B segregated to the coincidence interface between Ru(0001) and Ta-terminated TaN(0001) in the WC structure, areal solute density 1/1.01 nm⁻², commensurate 16:13 surface cells, θ = 13.9°, ε(TaN) = 2.2%, 2.2% / DFT-r2SCAN (remark: not checked against measurements; an idealized interface, with no sites tried inside the TaN) / E<sub>seg</sub> at the most stable segregation site, relative to an interstitial site in bulk Ru (negative if bound): -1.73 eV
LuSi (Cmcm), ideal stoichiometry / RPBE + transition-state theory with r2SCAN vibrations (remark: the same calculation in r2SCAN missed its lab check on diffusion in compounds; a lower path may exist) / activation energy for net-transport (not tracer) diffusion of Lu along the b axis at 300 °C: 4.57 eV / log10 of the mass-transport (non-tracer) diffusion coefficient of Lu along the b axis in cm²/s at 100 °C: -61.1 / log10 of the mass-transport (non-tracer) diffusion coefficient of Lu along the b axis in cm²/s at 300 °C: -39.6 / log10 of the mass-transport (non-tracer) diffusion coefficient of Lu along the b axis in cm²/s at 400 °C: -33.6
amorphous InGaZnO4, O atom (neighbours Ga at 1.88 Å (which has 4 O), Zn at 2.04 Å (4 O), In at 2.11 Å (5 O), Zn at 2.37 Å (4 O); 2.05 Å from the defect) at an O vacancy (charge +2; the missing O was bonded to 2 In and 2 Zn; nearest metals Zn at 2.1 Å, In at 2.3 Å, In at 2.4 Å, Zn at 2.6 Å and Ga at 3.2 Å) / DFT-r2SCAN (remark: not checked against measurements; a learned potential made the glass; without the cell's charged background, about 0.2 eV higher per unit of positive charge; with the core hole its sign may differ) / O 1s binding energy shift in the initial-state approximation, relative to the O mean in the pristine film: 0.68 eV / initial-state contribution to the O 1s binding energy shift, referenced to the same atom with no defect present: 0.90 eV
the gas-phase dissociative ionization e⁻ + PFCl2 → PFCl⁺ + Cl + 2 e⁻ / ωB97M-V//ωB97X-D3(BJ) (remark: not checked against measurements) / E<sub>th</sub> (thermochemical, 0 K): 12.11 eV
a-In–Ga–Zn–O with cation ratio In:Ga:Zn = 1:2:1, O atom (neighbours Ga at 1.91 Å (which has 4 O), Ga at 1.95 Å (4 O), In at 2.23 Å (5 O), In at 2.30 Å (4 O); 2.88 Å from the defect) at an O vacancy (charge +1; the missing O was bonded to 3 In and 1 Ga; nearest metals In at 2.4 Å, In at 2.4 Å, In at 2.6 Å, Ga at 2.9 Å and Zn at 3.1 Å) / DFT-r2SCAN (remark: a learned potential made the glass; it may ionize in a larger cell; this form is never the stable one in HSE06) / s-orbital spin population in the atom's PAW sphere: 0.014 electrons / p-projected spin density integrated over the atomic PAW sphere: 0.059 electrons
reaction TiF4* + SiCl3* → TiF3* + SiCl3F* on Si-terminated C49-TiSi2(021) (axes a < c < b) / harmonic transition-state theory on rev-vdW-DF2 (remark: this method missed its lab check on barriers; the saddle is only one stage's, and another may be higher; DFT didn't follow the whole path) / lg(k<sub>f</sub>/s⁻¹) at 200 °C, site-normalised, unit coverages: 4.3 / lg(k<sub>f</sub>/s⁻¹) at 300 °C, site-normalised, unit coverages: 5.5 / lg(k<sub>f</sub>/s⁻¹) at 400 °C, site-normalised, unit coverages: 6.4
Ce-doped wurtzite Zn<sub>0.67</sub>Mg<sub>0.33</sub>O with Ce on 4.17% of cation sites and charge-compensating vacancies on 4.17% of cation sites, zero stress, single Zn<sub>28</sub>Mg<sub>16</sub>Ce<sub>2</sub>O<sub>48</sub> SQS, monodomain state / DFT-PBEsol (remark: the same calculation in r2SCAN+rVV10 missed its lab check) / piezoelectric coefficient d<sub>33</sub>: 21.4 pm/V / piezoelectric coefficient d<sub>31</sub>: -8.7 pm/V / piezoelectric coefficient d<sub>15</sub>: -9.6 pm/V / piezoelectric strain coefficient d33,f of a laterally clamped film, along c: 9.91 pm/V
bare TiN(100), F atom (bonded to Hf, and to Ti of the surface; one of 4 alike) of intact adsorbed HfF4, coverage 0.86 per nm² / r2SCAN ΔSCF on r2SCAN+rVV10 geometries (remark: not checked against measurements) / F 1s binding energy shift relative to F bonded to Hf in gas-phase HfF<sub>4</sub> (work function of the adsorbate-free surface added): -3.99 eV / F 1s CLS in the initial-state approximation, relative to F bonded to Hf in gas-phase HfF<sub>4</sub>, after addition of the adsorbate-free slab's work function: -1.27 eV / final-state effect on the F 1s core-electron binding energy shift from F bonded to Hf in gaseous HfF<sub>4</sub>, with energy scales aligned by adding the adsorbate-free surface's work function: -2.72 eV
Al3Sc (Pm-3m), free-standing 0.72 nm thick (110) film, 5 atomic layers, both faces Al-terminated, with 4.2 O atoms/nm² adsorbed in an ordered layer on the top face / RPBE on rescaled r2SCAN geometries / density of states at the Fermi energy per conductor atom: 0.350 states/(eV atom)
otherwise H-covered Si(001)-2×1, band of the Si-H stretch of SiH bonded to three Si (one mode per cell) at the reacting site after the step Si2H6(g) → Si2H5* + H* (at the two atoms of one dimer (bare Si and bare Si)), 2.4 nm² cell / r2SCAN+rVV10 (remark: not checked against measurements; this method's intensities are noisy on Si and Ge, and weak ones by twofold or more; the product may have lower forms) / infrared intensity I<sub>⊥</sub> (per cell, field perpendicular to the surface plane): 11 km/mol
gas-phase reaction [La(OH)3]2 → 2 La(OH)3 / a collision-limit estimate on ωB97M(2)//PBE0-D3(BJ) (remark: not checked against measurements) / upper-bound log10 k(p→∞) at 200 °C, with k in s⁻¹: -6.2 / upper-bound log10 k(p→∞) at 300 °C, with k in s⁻¹: -1.8 / upper-bound log10 k(p→∞) at 400 °C, with k in s⁻¹: 1.3
a free-standing (111) film of 8 cation layers cut from polar orthorhombic (Pca21) ZrO2, polar axis c, bare / r2SCAN+rVV10 (remark: not checked against measurements; the k-mesh can miss a band edge) / ionisation energy E<sub>I</sub> on the P+ side: 4.62 eV / ionization energy of the negative polar surface: 7.17 eV / electron affinity (positive polarization face): 2.85 eV / χ (P⁻ surface): 5.40 eV / computed bandgap (counting any surface states): 1.77 eV
low quartz (SiO<sub>2</sub>), point defect Pt<sub>Si</sub>, charge +1, spin 1/2, about C2 symmetry, nucleus: Si with 4 O at 1.60 to 1.62 Å, 5.63 Å from the atom with the most spin, mean of 2 alike / r2SCAN on HSE06 geometries (remark: the ground state is unsure; the isotropic part lacks core polarization) / ²⁹Si isotropic hf coupling (A<sub>xx</sub> + A<sub>yy</sub> + A<sub>zz</sub>)/3: 0.82 MHz / A<sub>dip</sub>(²⁹Si) (A∥ = A<sub>iso</sub> + 2A_dip): -0.15 MHz
gaseous GaH3(thf)⁻, doublet, in loosely held pieces, anion of: trihydrido(tetrahydrofuran)gallium / ωB97X-D3(BJ) (remark: the ion is at best metastable) / Ga-H distance (min.): 1.621 Å / Ga–O separation: 4.974 Å
the reaction SiH2OC(CH3)(CHC(CH3)(O))* → SiHOC(CH3)(CHC(CH3)(O))* + H* on Si-terminated CoSi2(111) / optB88-vdW//rev-vdW-DF2 (remark: the same calculation in rev-vdW-DF2 missed its lab check; no saddle, as the path falls straight to the products; the top lies below the separated reactants or products) / maximum energy along the proposed reaction path, relative to the adsorbed reactant: -0.07 eV
an isolated pair of neutral Cr and Lu atoms, lowest electronic state found, the interaction energy over the bare nuclei's repulsion / scalar-relativistic r2SCAN (remark: not checked against measurements) / screening function Φ(R = 1.3 Å): 0.00143 / screening function Φ(R = 1.4 Å): 0.000928 / screening function Φ(R = 1.5 Å): 0.000599 / screening function Φ(R = 1.6 Å): 0.000364 / screening function Φ(R = 1.8 Å): 0.000123 / screening function Φ(R = 2 Å): 3.19e-05